r2SCAN+rVV10 gives the (210) surface of B2 RuHf in Pm-3m a vacuum work function of 3.93 eV.

r²SCAN predicts that the (103) surface of La4SiO2 in I4/mmm has a vacuum work function of 2.84 eV.

r²SCAN predicts that the (201) surface of Ga2MgTh2 in P4/mbm has a vacuum work function of 3.66 eV.

r2SCAN+rVV10 gives the (01-15) surface of Ti2ScN2 in R-3m a vacuum work function of 3.55 eV.

r²SCAN predicts that the (10-11) surface of Bi3Rh2 in P63/mmc has a vacuum work function of 4.30 eV.

r²SCAN gives the (100) surface of Al5GaFe6 in Cmmm a vacuum work function of 4.53 eV.

r²SCAN gives the (332) surface of CuMnZr4 in I422 a vacuum work function of 3.79 eV.

r²SCAN gives the (10-11) surface of ZrScN2 in P63/mmc a vacuum work function of 3.20 eV.

r²SCAN gives the (11-20) surface of Al2CoFe4 in R-3m a vacuum work function of 4.71 eV.

r²SCAN gives the (101) surface of MnCoB in Fmmm a vacuum work function of 4.15 eV.

r²SCAN predicts that the (102) surface of Pt2NiCo in P4/mmm has a vacuum work function of 5.03 eV.

r²SCAN gives the (111) surface of antiperovskite InSc3N a vacuum work function of 4.23 eV.

r2SCAN+rVV10 gives the (001) surface of Bi3Ni in Pnma (no spin) a vacuum work function of 3.87 eV.

r²SCAN gives the (011) surface of Sn4Rh3 in Pnma a vacuum work function of 4.50 eV.

r2SCAN+D4 gives the (0001) surface of Gd2SeBr2 in R-3m a vacuum work function of 3.79 eV.

r²SCAN predicts that the (10-10) surface of Au2Ga2Sn in P63/mmc has a vacuum work function of 4.35 eV.